Computed values

Formula  Symmetry  Case  Method  Remark  Result
double perovskite Ca2MgWO6  -  gadolinium at the calcium position (GdCa)  r2SCAN with HSE06 band edges  further charges may be stable; Its formation energy is below zero at every Fermi level, so either the crystal takes up this defect in bulk, or a competing phase that would limit it isn't listed, or that is only the error of Gd's chemical potential  non-4f unpaired-electron count for net charge +1 0.00; non-4f unpaired-electron count for net charge 0 1
I-Cu2WS4  -  Nd on Cu's site  r2SCAN+rVV10 with HSE06 band edges  further charges may be stable  non-4f unpaired-electron count for net charge +2 0.00; non-4f unpaired-electron count for net charge +1 1
InAl7N8  Cm  Dy on In's site  r2SCAN with HSE06 band edges  -  non-4f unpaired-electron count for net charge +1 1; non-4f unpaired-electron count for net charge 0 0.00
monoclinic HfO2  #14  erbium at the hafnium position (ErHf)  r2SCAN with HSE06 band edges  -  non-4f unpaired-electron count for net charge +1 0.00; non-4f unpaired-electron count for net charge 0 1; non-4f unpaired-electron count for net charge -1 0.00